1. La₂Pd₃Ga₂ in #63: DFT-r2SCAN states at the Fermi level 0.56 per eV per atom
2. Sm₃Tb₅N₈ in #166: DFT-r2SCAN hole mass (in the ab plane) 0.45 m_e, hole mass (along c) 0.47 m_e
3. high-pressure CsB₅O₈: DFT-HSE06 computed band gap 7.9 eV
4. SrRh₂GeSi in #107: DFT-r2SCAN energy of formation -0.9 eV/atom